According to r2SCAN+rVV10, CaHBr (001) [P4/nmm] with an Au (100) [Fm-3m] overlayer (remark: this method failed a lab check: work of separation) has a work per unit area to separate the interface into two free surfaces of 0.386 J/m2.
Measurements on Pt on Ge find a Schottky barrier for electrons of 0.58 eV (n-type, I-V). At the r2SCAN with HSE06 band edges level, Ge (110) with a Pt overlayer shows an electron injection barrier of 0.622 eV and a hole injection barrier of 0.0304 eV.